DFT results

When manganese (Mn) (P6_3/mmc, no. 194) (under an applied pressure of 5 GPa) is calculated with MS2, the DOS near E_F (about ±0.2 eV) is 1.161 states/eV per atom.
When Co2Fe3Sn3 (Pmmm) is calculated with PBEsol, the DOS near E_F (about ±0.2 eV) is 0.740 states/eV per atom, the degree of spin polarisation around E_F is -12.78 % and the maximum site-projected spin moment is 2.721 Bohr magnetons.
When La4Hf2O (I4/mmm) is calculated with PBEsol, the DOS near E_F (about ±0.2 eV) is 1.127 states/eV per atom.
When Hf3C2 (P-3m1, no. 164) is calculated with r2SCAN, the DOS near E_F (about ±0.2 eV) is 0.516 states/eV per atom, the arithmetic mean of the Voigt and Reuss shear moduli is 50.20 GPa, the polycrystalline Young's modulus (Hill) is 137.0 GPa, the C11 is 363.1 GPa, the C12 is 111.0 GPa and the C13 is 71.43 GPa.
When CrFe3 (R-3m, no. 166) is calculated with LDA, the DOS near E_F (about ±0.2 eV) is 1.163 states/eV per atom, the mean Fermi speed is 3.025 10⁵ m/s, the degree of spin polarisation around E_F is 21.19 % and the maximum site-projected spin moment is 1.955 Bohr magnetons.
We ran r2SCAN+SOC on V2GaSi (P6_3/mmc, no. 194) and found that its DOS near E_F (about ±0.2 eV) is 0.848 states/eV per atom.
We ran TPSS on AuAgIn2 (P3m1, no. 156) (under an applied pressure of 2 GPa) and found that its DOS near E_F (about ±0.2 eV) is 0.340 states/eV per atom.
When V3Pd2Pt (P4/mmm, no. 123) (under uniaxial strain of +0.8% in the [110] direction) is calculated with PBEsol, the DOS near E_F (about ±0.2 eV) is 0.857 states/eV per atom, the energy relative to the unstrained structure is 0.520 meV per atom and the σ_uniaxial (tensile > 0) is 1.462 GPa.
When Cr2ZrTi2CN4 (Imm2, no. 44) is calculated with r2SCAN, the DOS near E_F (about ±0.2 eV) is 0.296 states/eV per atom, the degree of spin polarisation around E_F is -7.83 % and the maximum site-projected spin moment is 2.720 Bohr magnetons.
We ran PBEsol on CoRu5 (Amm2, no. 38) and found that its DOS near E_F (about ±0.2 eV) is 0.932 states/eV per atom, its degree of spin polarisation around E_F is 0.72 % and its maximum site-projected spin moment is 0.496 Bohr magnetons.
When Yb3InC (Pm-3m, no. 221) (under uniaxial strain of -1.5% in the [111] direction) is calculated with GAM, the DOS near E_F (about ±0.2 eV) is 1.466 states/eV per atom, the energy relative to the unstrained structure is 1.162 meV per atom and the σ_uniaxial (tensile > 0) is -0.751 GPa.
We ran PBEsol on CsMg3ZnNAs2 (Pmm2) and found that its DOS near E_F (about ±0.2 eV) is 0.080 states/eV per atom.
We ran r2SCAN on MnFe2In (P4/mmm, no. 123) and found that its DOS near E_F (about ±0.2 eV) is 0.765 states/eV per atom, its mean Fermi speed is 3.051 10⁵ m/s, its degree of spin polarisation around E_F is -50.25 %, its C11 is 112.9 GPa, its C12 is 113.8 GPa and its C13 is 64.67 GPa.
We ran LDA on RuCuAl4 (P4/mmm, no. 123) (+1.5% biaxial strain parallel to (001)) and found that its DOS near E_F (about ±0.2 eV) is 0.438 states/eV per atom and its average in-plane stress (tensile positive) is 2.481 GPa.
When KLaNb2O6 (I-42m) is calculated with PBEsol, the DOS near E_F (about ±0.2 eV) is 0.278 states/eV per atom.
When TiMo2TaSi4 (Pmm2) (+2.4% biaxial strain in the (100) plane, other dimensions held) is calculated with LAK (remark: doubtful), the DOS near E_F (about ±0.2 eV) is 0.396 states/eV per atom.
We ran r2SCAN on Nb3V5Pd (Imm2, no. 44) and found that its DOS near E_F (about ±0.2 eV) is 0.978 states/eV per atom.
We ran r2SCAN+SOC on TiCr2S6 (C2/m, no. 12) (under uniaxial strain of -1.5% in the [010] direction) and found that its DOS near E_F (about ±0.2 eV) is 0.388 states/eV per atom, its maximum site-projected spin moment is 2.706 Bohr magnetons and its largest single-atom μ_orb (magnitude) is 0.017 Bohr magnetons.
When CoRuP2 (P21/m) (+0.5% uniaxial strain along [010]) is calculated with vdW-DF2, the DOS near E_F (about ±0.2 eV) is 0.340 states/eV per atom.
We ran PBEsol on PtIrNi (P3m1, no. 156) and found that its DOS near E_F (about ±0.2 eV) is 1.736 states/eV per atom, its degree of spin polarisation around E_F is -4.05 % and its maximum site-projected spin moment is 0.457 Bohr magnetons.
When FeRh5Ni2 (I4/mmm, no. 139) is calculated with r2SCAN, the DOS near E_F (about ±0.2 eV) is 1.021 states/eV per atom, the degree of spin polarisation around E_F is -17.39 % and the maximum site-projected spin moment is 3.316 Bohr magnetons.
We ran r2SCAN-L on SnSe3 (P4/nmm) (remark: doubtful: it relaxed to a cell whose proportions differ from the given one's by over 8%) and found that its DOS near E_F (about ±0.2 eV) is 0.360 states/eV per atom.
When FeRh2Al3 (P4/mmm) is calculated with vdW-DF-cx, the DOS near E_F (about ±0.2 eV) is 0.548 states/eV per atom.
We ran HSE06 on V2WNb2 (R-3m, no. 166) and found that its DOS near E_F (about ±0.2 eV) is 0.906 states/eV per atom, its arithmetic mean of the Voigt and Reuss shear moduli is 50.70 GPa, its polycrystalline Young's modulus (Hill) is 140.8 GPa, its C11 is 287.6 GPa, its C12 is 201.0 GPa and its C13 is 173.9 GPa.
When In4BP2Sb3 (C2, no. 5) is calculated with PBEsol, the DOS near E_F (about ±0.2 eV) is 0.436 states/eV per atom.
We ran r2SCAN on Nb2V2C3 (C2/m) and found that its DOS near E_F (about ±0.2 eV) is 0.500 states/eV per atom.
When δ-WN (P-6m2) is calculated with HSE06, the DOS near E_F (about ±0.2 eV) is 0.421 states/eV per atom and the mean Fermi speed is 8.640 10⁵ m/s.
When Fe2CoNi (P4/mmm, no. 123) (under biaxial strain of -4.5% in the (110) plane, other dimensions fixed) is calculated with PBEsol, the DOS near E_F (about ±0.2 eV) is 1.102 states/eV per atom, the mean Fermi speed is 2.467 10⁵ m/s, the degree of spin polarisation around E_F is -67.74 %, the maximum site-projected spin moment is 2.533 Bohr magnetons, the energy relative to the unstrained structure is 83.68 meV per atom and the average in-plane stress (tensile positive) is -30.49 GPa.
When TaRhCoPt (Pmmm, no. 47) (under uniaxial strain of -0.5% in the [001] direction) is calculated with PBEsol, the DOS near E_F (about ±0.2 eV) is 0.528 states/eV per atom, the mean Fermi speed is 3.274 10⁵ m/s, the degree of spin polarisation around E_F is -20.62 %, the maximum site-projected spin moment is 0.663 Bohr magnetons, the MAE per atom (> 0 for easy axis) is -0.008 meV per atom and the uniaxial magnetocrystalline anisotropy constant K_u (positive for easy axis) is -0.089 MJ/m³.
When Zr2Ir3CuSi4 (P-4m2, no. 115) is calculated with HSE06, the DOS near E_F (about ±0.2 eV) is 0.326 states/eV per atom.
When TaPd (P4/nmm) is calculated with BLYP, the DOS near E_F (about ±0.2 eV) is 0.723 states/eV per atom and the mean Fermi speed is 4.066 10⁵ m/s.
We ran LDA on AgAu2Sn4 (R-3m) (remark: doubtful) and found that its DOS near E_F (about ±0.2 eV) is 0.418 states/eV per atom.